DFT results

Formula, Space group, Theory, Spectral reflectance R(λ) at 450 nm [%], Spectral reflectance R(λ) at 550 nm [%], Spectral reflectance R(λ) at 633 nm [%], Spectral reflectance R(λ) at 650 nm [%]
AgRu2Sc8, "Imm2, #44", r²SCAN, 49, 51, 51, 51
KHPo, "Pm, #6", r2SCAN+rVV10, 26, 39, 39, 39
BaAg2Au, R-3m, r²SCAN, 49, 55, 60, 60
PtIrSb4, "P2_1/c, #14", r²SCAN, 55, 54, 50, 50